| Compound | System | Theory | Remark | Result |
|---|---|---|---|---|
| reaction MoH2Cp2* → MoHCp2* + H* on Mo(321) precovered with 10.8 H per nm² | in-plane cell area 1.67 nm² | rev-vdW-DF2 | this method missed its lab check on clean surfaces' barriers | E_a,app (from the gas-phase reactant) -3.08 eV; difference in gas-referenced transition-state energy between the covered and clean surfaces (covered − clean) 1.40 eV |
| dissociation of adsorbed CH3CH2I into adsorbed CH2CH2I and H on PF3-precovered Ru(0001) (2.9 PF3 per nm²) | in-plane cell area 1.02 nm² | r2SCAN+rVV10//rev-vdW-DF2 | the same calculation in rev-vdW-DF2 missed its lab check on clean surfaces' barriers; any barrier to entering the layer is left out | E_a,app (from the gas-phase reactant) -0.85 eV |
| the reaction Ir(EtCp)(chd)* → Ir(EtCp)* + chd* on Ir(211) precovered with 7.7 NH per nm² | 1.82 nm² cell, chd: 1,3-cyclohexadiene | rev-vdW-DF2 | this method missed its lab check on clean surfaces' barriers; the barrier may be too high, as the path starts above the reactants' lowest state | E_a,app (from the gas-phase reactant) -0.78 eV |